1. TiGeSe3 [Pnma, orthorhombic]: r²SCAN+D4 crystal density 4.94 g/cm3, formation energy with respect to competing phases 4 meV atom⁻¹
2. CrThS3 [Pnma]: r2SCAN crystal density 6.07 g/cm3, formation energy with respect to competing phases -8 meV atom⁻¹, cohesive energy (E_coh) 5.41 eV/atom
3. Sr2HgS3 [C2/m, monoclinic]: r2SCAN crystal density 4.68 g/cm3, formation energy with respect to competing phases 38 meV atom⁻¹, cohesive energy (E_coh) 3.85 eV/atom
4. KCr2F6 [Cm, monoclinic]: r²SCAN+U crystal density 3.36 g/cm3, formation energy with respect to competing phases 16 meV atom⁻¹
5. CsCr5Se8 [C2/m, monoclinic]: PBE crystal density 5.43 g/cm3, cohesive energy (E_coh) 3.68 eV/atom
6. K2LiV3O9 [Pna2_1, orthorhombic]: r²SCAN+U crystal density 2.73 g/cm3
7. MnSbSe2I [C2/m, monoclinic]: PBE crystal density 5.52 g/cm3, formation energy with respect to competing phases 36 meV atom⁻¹, cohesive energy (E_coh) 2.98 eV/atom
8. ZrNbCH [P-3m1, trigonal]: PBE crystal density 6.81 g/cm3, formation energy with respect to competing phases 32 meV atom⁻¹, cohesive energy (E_coh) 6.49 eV/atom, DOS at the Fermi level 0.22 per eV per atom
9. CdNi2F7 [P2_1/c, monoclinic]: r²SCAN+U crystal density 4.78 g/cm3, formation energy with respect to competing phases 33 meV atom⁻¹
10. Ti4MnGa3 [I4/mcm, tetragonal]: r2SCAN crystal density 5.94 g/cm3, formation energy with respect to competing phases -31 meV atom⁻¹, cohesive energy (E_coh) 4.30 eV/atom, DOS at the Fermi level 0.46 per eV per atom
11. AcTh2P2 [I4/mmm, tetragonal]: r2SCAN crystal density 8.19 g/cm3, cohesive energy (E_coh) 5.75 eV/atom, DOS at the Fermi level 0.578 per eV per atom
12. tungsten triselenide [Ama2, orthorhombic]: r²SCAN+rVV10 crystal density 6.27 g/cm3, formation energy with respect to competing phases 394 meV atom⁻¹, cohesive energy (E_coh) 4.19 eV/atom
13. CaLa3V4O12 [P-42m]: r2SCAN crystal density 6.06 g/cm3, formation energy with respect to competing phases 7 meV atom⁻¹, cohesive energy (E_coh) 6.55 eV/atom, DOS at the Fermi level 0.27 per eV per atom
14. rhombohedral lanthanum iron oxide: PBE+U crystal density 6.47 g/cm3 [expt.: LaFeO3 (orthorhombic perovskite, Pbnm setting, Pnma): density 6.656 g/cm³ (X-ray density)]
15. Sr2AsCl [P2_1/c, monoclinic]: r2SCAN crystal density 3.89 g/cm3, cohesive energy (E_coh) 3.85 eV/atom
16. RuSiP3 [P-1, triclinic]: r2SCAN crystal density 4.61 g/cm3, formation energy with respect to competing phases 86 meV atom⁻¹, cohesive energy (E_coh) 4.67 eV/atom